Within SevenNet-0 (machine-learned potential), Gd9ZnGa2 (Cmmm, No. 65) is found to have a Hill shear modulus of 7.71 GPa, a Young's modulus (Voigt–Reuss–Hill average) of 21.79 GPa, a Poisson's ratio (Voigt–Reuss–Hill average) of 0.413, a speed of sound (longitudinal, polycrystalline) of 2.577 km/s, a v_t (polycrystal) of 0.992 km/s and a Debye temperature from elastic wave velocities of 109.5 K.
Within PBEsol+SOC, LuPt2Ni (P4/mmm, No. 123) is found to have a net magnetization of 0.1 Bohr magnetons per atom.